Calculated properties

YHgPb (P63mc) | HISS | V/N 26.3 Å^3/atom
La2YMn4Sn4 (Immm), at 6 GPa | HSE06 hybrid DFT (remark: not the ground state) | V/N 22.9 Å^3/atom
Mo₂NbW₄ (Cm, #8), +1.5% biaxial strain in the (001) plane | SevenNet-0 (machine-learned potential) | V/N 16.5 Å^3/atom
Al₆CuNi₂Pt₃ (Cmmm, #65), -0.75% biaxial strain in the (001) plane | DFT (PBEsol) | V/N 13.3 Å^3/atom